compound & symmetry & theory & theoretical band gap [eV] \\
\hline
PtMgO$_{3}$ & R3c & HSE06 & 2.8 \\
NaAgBr2 & R-3m & HSE06 & 3.5 \\